Computed values

Within rev-vdW-DF2, a free-standing 2D crystal of ordered Hf₀.₂₅Zr₀.₇₅Se₂ [P3̄m1] (2-layer slab) is found to have a hole eff. mass (directional harmonic avg.) of 0.176 m₀. Within AM05, MgCd2Zn3O6 [P31m] is found to have a hole eff. mass (directional harmonic avg.) of 0.450 m₀ and a formation energy referenced to the P3m1 phases of CdZnO₂ and MgZnO₂ of -6.916 meV atom⁻¹. Ca₃SnTe₄ [Pm3̄m] was studied in LDA, where its hole eff. mass (directional harmonic avg.) equals 0.046 m₀, its G_VRH equals 26.36 GPa, its Young's modulus (Voigt–Reuss–Hill average) equals 66.37 GPa, its polycrystalline Poisson's ratio ν (Hill average) equals 0.259, its polycrystalline longitudinal elastic wave velocity vl equals 4.000 km s⁻¹ and its transverse acoustic velocity vT in polycrystalline form equals 2.281 km s⁻¹. ThSe3 [P21/m] was studied in mBJ (remark: doubtful), where its hole eff. mass (directional harmonic avg.) equals 1.658 m₀. Within GLLB-SC, WSSe [P3̄m1] is found to have a hole eff. mass (directional harmonic avg.) of 0.768 m₀. Within r²SCAN, BeAlGaO4 [P21/m] is found to have a hole eff. mass (directional harmonic avg.) of 2.625 m₀ and a formation energy referenced to the P21/m phases of BeGa₂O₄ and BeAl₂O₄ of 6.259 meV atom⁻¹. A free-standing 2D crystal of ε-InSe (2-layer slab) was studied in PBE+D3(BJ), where its hole eff. mass (directional harmonic avg.) equals 2.335 m₀. Within PBEsol, NaLiSe [F4̄3m] is found to have a hole eff. mass (directional harmonic avg.) of 0.682 m₀. Within GFN1-xTB (tight binding), B₆N₃AsP₂ [P31m] is found to have a hole eff. mass (directional harmonic avg.) of 0.343 m₀, a G_VRH of 157.3 GPa, a Young's modulus (Voigt–Reuss–Hill average) of 378.0 GPa, a maximum zone-centre vibrational frequency of the computational cell of 956.4 cm^-1 and a formation energy referenced to the P3m1 phases of B₂NP and B₂NAs of 15.74 meV atom⁻¹. Zn2Hg2S3Se [Pmm2] was studied in PBE (remark: doubtful: the gap is so narrow that the bands may be inverted), where its hole eff. mass (directional harmonic avg.) equals 0.114 m₀. HgIn2S4 [Fd-3m] was studied in revPBE, where its hole eff. mass (directional harmonic avg.) equals 0.954 m₀. Within PW91, Cd4Zn4Se3Te5 [Pm] is found to have a hole eff. mass (directional harmonic avg.) of 0.177 m₀. ordered W₀.₅Mo₀.₅S₂ [Cm] was studied in PBE, where its hole eff. mass (directional harmonic avg.) equals 0.693 m₀. Ge4SSeTe2 [Cm] was studied in PBE (remark: doubtful: the gap is so narrow that the bands may be inverted), where its hole eff. mass (directional harmonic avg.) equals 0.173 m₀. Mg₂CdSnZn₄O₈ [P1] was studied in PBE, where its hole eff. mass (directional harmonic avg.) equals 1.762 m₀. A free-standing 2D crystal of Al₄Ga₂Se₃S₃ was studied in RPBE (remark: doubtful), where its hole eff. mass (directional harmonic avg.) equals 2.901 m₀.